Calculated properties

Task: estimate the BLYP result for Co_W in tetragonal tungsten trioxide (P4/ncc) (1 in every 8 substituted) (remark: doubtful: it includes the strain energy of another functional's geometry).
Answer: energy of substitution 9.09 eV

Q: What does SCAN+rVV10 give for Ca substituting for Pd in L12 Pd3Sn (Pm-3m) (1 in 24) (remark: doubtful)?
A: The energy of substitution is -0.11 eV.

Q: What does r²SCAN+SOC give for Sn_In (9-fold site) in AgIn5 (I4/mcm) (1 in every 20 substituted) (remark: doubtful: it includes the strain energy of another functional's geometry)?
A: The energy of substitution is 0.36 eV.

Q: What does MACE-MPA-0 (machine-learned potential) give for Mn_Ti in TiCuAl5 (R3m) (1 in every 4 substituted)?
A: The energy of substitution is -0.16 eV.

Task: estimate the LDA result for Ta_Hf in Zn2HfO4 (Pbam) (1 in every 4 substituted) (remark: doubtful: it includes the strain energy of another functional's geometry).
Answer: energy of substitution 3.11 eV

Task: estimate the vdW-DF2 result for Ta_Nb (site 3 of 3) in Nb5Ru6Pt (C2/m) (1 in every 10 substituted).
Answer: energy of substitution -0.25 eV

Task: estimate the r²SCAN+D3(BJ) result for C_Zn in cubic zinc telluride (1 in every 16 substituted).
Answer: energy of substitution 5.73 eV

Q: What does r²SCAN+SOC give for In_Ga (site 2 of 2) in ordered Sc0.625Ga0.375N (P2/m) (1 in every 6 substituted)?
A: The energy of substitution is 0.74 eV.

Task: estimate the LDA result for Ge_As (site 1 of 4) in CdAl4As4Se (R3m) (1 in every 16 substituted) (remark: doubtful: it includes the strain energy of another functional's geometry).
Answer: energy of substitution 1.80 eV

Task: estimate the PBEsol result for Rh substituting for Ni in Ni2B (I4/mcm) (1 in 16).
Answer: energy of substitution 0.37 eV

Task: estimate the r²SCAN+rVV10 result for Ca_Sr in Sr2PdCuAs2 (P-6m2) (1 in every 8 substituted).
Answer: energy of substitution 0.15 eV

Task: estimate the r²SCAN+SOC result for Zr substituting for Ta in TiSi3TaC5 (P3m1) (1 in 4) (remark: doubtful: it includes the strain energy of another functional's geometry).
Answer: energy of substitution 0.03 eV

Q: What does HSE06 give for S substituting for As in BaAg4As2 (P42/mnm) (1 in 8)?
A: The energy of substitution is -0.63 eV.

Q: What does PET-OMAD-S (machine-learned potential) give for Li substituting for Zn (next to 4 Ta and 8 Zn) in TaCuZn2 (P4mm) (1 in 16)?
A: The energy of substitution is 0.29 eV.

Q: What does rev-vdW-DF2 give for Ga_Cu in Pt2CuAl (P4/mmm) (1 in every 8 substituted) (remark: doubtful: it includes the strain energy of another functional's geometry)?
A: The energy of substitution is -0.38 eV.

Task: estimate the PBEsol result for Br_S (next to 1 Nb and 2 Ta) in TaNb2WS8 (Pmm2) (1 in every 16 substituted) (remark: doubtful: it includes the strain energy of another functional's geometry).
Answer: energy of substitution -0.38 eV

Q: What does SevenNet-0 (machine-learned potential) give for C_N in ordered Hf0.5Ti0.5N (R-3m) (1 in every 14 substituted)?
A: The energy of substitution is 1.50 eV.

Task: estimate the HSE06 result for N_O in ilmenite nickel titanate (R-3) (1 in every 24 substituted) (remark: not the ground state; doubtful: it includes the strain energy of another functional's geometry).
Answer: energy of substitution 5.03 eV

Task: estimate the LDA result for O_N (site 6 of 7) in HfZr5TiN7 (Cm) (1 in every 21 substituted) (remark: doubtful: it includes the strain energy of another functional's geometry).
Answer: energy of substitution -1.20 eV

Task: estimate the AM05 result for Al_Ge (site 1 of 3) in Sr2Ir3CuGe4 (C222) (1 in every 12 substituted) (remark: doubtful: it includes the strain energy of another functional's geometry).
Answer: energy of substitution -0.27 eV

Q: What does r2SCAN give for Ni_Co in LaCoC2 (Amm2) (1 in every 8 substituted)?
A: The energy of substitution is -0.39 eV.

Q: What does LDA give for Si_Al (next to 2 P and 2 Sb) in In2AlPSb2 (Cm) (1 in every 6 substituted) (remark: doubtful: it includes the strain energy of another functional's geometry)?
A: The energy of substitution is 1.50 eV.

Task: estimate the HSE06 result for Pb_Mg in MgMnP (P4/nmm) (1 in every 8 substituted).
Answer: energy of substitution 2.09 eV

Task: estimate the SevenNet-0 (machine-learned potential) result for C_O in La9Al3O2 (P-3m1) (1 in every 4 substituted).
Answer: energy of substitution 5.43 eV